First-principles data

| Formula | System | Method | Remark | Result |
|---|---|---|---|---|
| elementary step CH2C(O)CC(CH)O* + * → CH2C(O)CC(C)O* + H* on Mo(110) | - | r2SCAN+rVV10//rev-vdW-DF2 | the same calculation in rev-vdW-DF2 missed its lab check | barrier height from the adsorbed reactant to the transition state 0.86 eV |
| dissociation of adsorbed HI into adsorbed H and I on W(110) | - | optB88-vdW//rev-vdW-DF2 | the same calculation in rev-vdW-DF2 missed its lab check; the saddle is mainly another motion than the bond's breaking | barrier height from the adsorbed reactant to the transition state 0.03 eV; apparent activation barrier, referenced to the gas-phase reactant -0.77 eV |
| Mo(NH2)(PF3)* → Mo(NH)(PF3)* + H* on the Mo/N-terminated β-Mo2N(001) surface | - | RPBE//rev-vdW-DF2 | - | barrier height from the adsorbed reactant to the transition state 1.31 eV |
| the reaction Co(PF2)* → Co* + PF2* on Al/Co-terminated CoAl(110) | - | optB88-vdW//rev-vdW-DF2 | the same calculation in rev-vdW-DF2 missed its lab check | barrier height from the adsorbed reactant to the transition state 0.12 eV |
| the reaction Si3H8* → SiH3SiHSiH3* + H* on Si-terminated C54-TiSi2(111) | - | RPBE//rev-vdW-DF2 | it probably has a faster way to split; the reactant is unbound in this method, so this means little; the top lies below the separated reactants or products | barrier height from the adsorbed reactant to the transition state -0.18 eV |
| reaction CH* → C* + H* on Si-terminated tetragonal MoSi2(112) | - | rev-vdW-DF2 | this method missed its lab check; the surface itself rearranges | barrier height from the adsorbed reactant to the transition state 1.88 eV |
| surface reaction N2H4(ads) → 2 NH2(ads) on Ru(0001) with 1.3 preadsorbed Cp ligands per nm² | surface cell area 1.59 nm² | rev-vdW-DF2 | this method missed its lab check on clean surfaces' barriers | barrier height from the adsorbed reactant to the transition state 0.31 eV; reverse activation barrier from the separately adsorbed products 2.16 eV |
| conversion of the ring species cyclo[CH2CH2CH2CH2CH2CH]* to cyclo[CH2CH2CH2CH2CHCH]* with release of H* onto Rh(211) | - | RPBE//rev-vdW-DF2 | - | barrier height from the adsorbed reactant to the transition state 0.33 eV |
| the reaction cyclo[CH(SiH2)CHCHCHCH]* → cyclo[CH(SiH)CHCHCHCH]* + H* on Co/Si-terminated CoSi2(110) | - | r2SCAN+rVV10//rev-vdW-DF2 | the same calculation in rev-vdW-DF2 missed its lab check; the saddle has no imaginary mode on a rigid slab | barrier height from the adsorbed reactant to the transition state 0.22 eV |
| the reaction cyclo[CH(SiCl3)CHCHCHCH]* → (Cp)* + SiCl3* on Si-terminated TaSi2(10-12) | - | RPBE//rev-vdW-DF2 | - | barrier height from the adsorbed reactant to the transition state 1.68 eV; apparent activation barrier, referenced to the gas-phase reactant 1.74 eV |
| cleavage of SiFCH3* into CH3* and SiF* on IrSi(011) terminated by Si (axis convention b < a < c) | - | RPBE//rev-vdW-DF2 | - | barrier height from the adsorbed reactant to the transition state 0.92 eV |
| reaction Ni(dmap)* → Ni(CH3N(CH3)CHCH(CH3)O)* + H* on Si-terminated NiSi2(111) | dmap: 1-dimethylamino-2-propoxide | r2SCAN+rVV10//rev-vdW-DF2 | the same calculation in rev-vdW-DF2 missed its lab check; the barrier may be too low, as DFT didn't follow the whole path | barrier height from the adsorbed reactant to the transition state 1.95 eV |
| Al(CH3)2Cl(a) → Al(CH3)Cl(a) + CH3(a), NiAl(110), Al/Ni termination | - | rev-vdW-DF2 | this method missed its lab check | barrier height from the adsorbed reactant to the transition state 0.27 eV; apparent activation barrier, referenced to the gas-phase reactant -0.89 eV |
| the reaction CH2NH* → CH2* + NH* on Al-terminated θ-CuAl2(001) | - | RPBE//rev-vdW-DF2 | - | barrier height from the adsorbed reactant to the transition state 1.45 eV; apparent activation barrier, referenced to the gas-phase reactant -0.44 eV |
| breakdown of Co(CH3)Cl already adsorbed on cobalt (0001) into CoCl* and CH3* | - | optB88-vdW//rev-vdW-DF2 | the same calculation in rev-vdW-DF2 missed its lab check | barrier height from the adsorbed reactant to the transition state 0.48 eV |
| reaction Rh(Me-amd)(CO)2* → Rh(CO)2* + Me-amd* on Al/Rh-terminated RhAl(110) | Me-amd: N,N'-dimethylacetamidinate | RPBE//rev-vdW-DF2 | - | barrier height from the adsorbed reactant to the transition state 0.02 eV; apparent activation barrier, referenced to the gas-phase reactant -0.98 eV |
| SiHF_ad → SiH_ad + F_ad on PtSi (011) (Si-terminated, axes b < a < c) | - | RPBE//rev-vdW-DF2 | - | barrier height from the adsorbed reactant to the transition state 0.78 eV |
| the reaction CH3CHCHC* → CH3CCHC* + H* on Ni/Si-terminated NiSi(111) | - | r2SCAN+rVV10//rev-vdW-DF2 | the same calculation in rev-vdW-DF2 missed its lab check | barrier height from the adsorbed reactant to the transition state 0.80 eV |
| reaction Ti(CH3CH(CH3)O)3* → Ti(CH3CH(CH3)O)2* + CH3CH(CH3)O* on N/Ti-terminated TiN(100) | - | rev-vdW-DF2 | this method missed its lab check | barrier height from the adsorbed reactant to the transition state 1.41 eV |
| the reaction CH3CH2CH2C* → CH3CH2CHC* + H* on Co/Si-terminated CoSi(100) | - | rev-vdW-DF2 | this method missed its lab check | barrier height from the adsorbed reactant to the transition state 0.73 eV |
| dissociation of adsorbed H2O into OH* and H* on Al-terminated RuAl(100) | - | r2SCAN+rVV10//rev-vdW-DF2 | the same calculation in rev-vdW-DF2 missed its lab check | barrier height from the adsorbed reactant to the transition state 0.43 eV; apparent activation barrier, referenced to the gas-phase reactant -0.27 eV |
| the reaction SiH3SiH* → SiH3* + SiH* on Si-terminated MnP-type RhSi(011) (axes b < a < c) | - | r2SCAN+rVV10//rev-vdW-DF2 | the same calculation in rev-vdW-DF2 missed its lab check | barrier height from the adsorbed reactant to the transition state 0.61 eV |
| the reaction WO2F2* → WO2F* + F* on Si-terminated tetragonal WSi2(112) | - | r2SCAN+rVV10//rev-vdW-DF2 | the same calculation in rev-vdW-DF2 missed its lab check; the barrier may be too low, as DFT didn't follow the whole path | barrier height from the adsorbed reactant to the transition state 0.43 eV; apparent activation barrier, referenced to the gas-phase reactant -3.04 eV |
| the reaction SiCl3N(CH3)2* → N(CH3)2* + SiCl3* on Ru/Si-terminated CsCl-type RuSi(110) | - | optB88-vdW//rev-vdW-DF2 | the same calculation in rev-vdW-DF2 missed its lab check; only an estimate, as no saddle converged | barrier height from the adsorbed reactant to the transition state 1.20 eV; apparent activation barrier, referenced to the gas-phase reactant 0.38 eV |